Simulation summary

We ran TASK on near-interface H interstitial in nitrided SiO2/4H-SiC on the polar faces (depth 3.5 Å in a-SiO2 from interface 1, Si-face 4H-SiC(0001)/nitrided SiO2, binds to 1 O in charge state +1 and to 1 Si in charge state -1) (remark: one site in one model; shallow levels aren't counted; its depth differs with its charge) and found that its equilibrium charge state for E_F = E_VBM of 4H-SiC is 1 e and its lowest-formation-energy charge state at the 4H-SiC conduction band minimum is -1 e.